Simulation summary

L21 Mn2TiSi; r2SCAN meta-GGA; calculated band gap: 0.00 eV
FeP3N6 in Pna21; r²SCAN+rVV10; calculated band gap: 0.93 eV
VN2O7 in P-1; r²SCAN+U+rVV10; calculated band gap: 1.36 eV
Fe2W2O9 in C2/c; HSE06 hybrid DFT; calculated band gap: 3.72 eV